At the r2SCAN meta-GGA level, an In atom (bonded to 6 O; 2.78 Å from the defect) at an O vacancy (charge +2; the missing O was bonded to 2 In, 1 Ga and 1 Zn; nearest metals In at 2.0 Å, Zn at 2.1 Å, Ga at 2.3 Å, In at 2.8 Å and In at 2.8 Å) in amorphous InGaZnO4 (cooled at 3 K/ps) (remark: not checked against measurements; a learned potential made the glass; includes a lasting rearrangement of the glass; without the cell's charged background, about 0.2 eV higher per unit of positive charge; with the core hole its sign may differ) shows an initial-state chemical shift of the In 1s binding energy from its mean in the defect-free film of 0.12 eV and an In 1s binding energy shift without final-state effects, relative to the same atom in the absence of the defect of 0.17 eV.